Computed values

When HfAuBe in #189 is calculated with DFT (r2SCAN), the formation energy per atom is -0.38 eV per atom.
When Li2Pb in Cmcm is calculated with DFT (PBE), the formation energy per atom is -0.31 eV per atom.
When Ca$_{2}$BCF$_{3}$ in #64 is calculated with r2SCAN+rVV10, the formation energy per atom is -2.91 eV per atom.
When AgMnIO$_{6}$ in #149 is calculated with r2SCAN+U, the formation energy per atom is -0.85 eV per atom.